formula	theory	minimum bond length from adsorbed-species hafnium to surface silicon [angstrom]	shortest Hf(adsorbate)–Hf(surface) bond length [angstrom]	minimum bond length from adsorbed-species nitrogen to surface hafnium [angstrom]	maximum Hf-N bond length within the adsorbate [angstrom]	maximum C-N bond length within the adsorbate [angstrom]	maximum Hf-C bond length within the adsorbate [angstrom]
Hf(N(CH3)2)2Cp adsorbed on Si-terminated HfSi(210) (axes b < c < a)	rev-vdW-DF2	2.74	3.42	2.27	2.31	1.49	2.74